{"formula": "Cd4Se2STe", "sg": "Pmm2", "xc": "r²SCAN+D3(BJ)", "electron effective mass [electron masses]": 0.10}
{"formula": "magnesium chloride (MgCl2)", "sg": "P4_2/mnm, #136", "case": "ε_biax = +2% in the (001) plane, all other strains zero", "xc": "PBEsol+D3", "electron effective mass [electron masses]": 0.36}
{"formula": "MgCd3Zn2S6", "sg": "P3m1", "xc": "DFT (LDA)", "electron effective mass [electron masses]": 0.15}
{"formula": "In3BN4", "sg": "P3m1, #156", "xc": "LAK", "electron effective mass [electron masses]": 0.08}
{"formula": "InAl2AsSb2", "sg": "Cm", "xc": "DFT-PBE", "electron effective mass [electron masses]": 0.04}
{"formula": "Cs5RbBr6", "sg": "P2/m, #10", "case": "[100] axis strained uniaxially by -2.4%", "xc": "DFT-PBE", "electron effective mass [electron masses]": 0.33}
{"formula": "GeSi3C3Sn", "sg": "C2, #5", "case": "+1.5% biaxial strain parallel to (001)", "xc": "optB88-vdW", "remark": "doubtful", "electron effective mass [electron masses]": 0.25}
{"formula": "germanium nitride (Ge3N4)", "sg": "I-43d, #220", "case": "+0.75% biaxial strain parallel to (111)", "xc": "DFT-PBE", "electron effective mass [electron masses]": 0.21}